Calculated properties

DFT (r2SCAN) predicts that RuNiSi [Pnma] has a density of electronic states g(E) within roughly 0.4 eV on either side of the Fermi level of 0.772 states/eV per atom.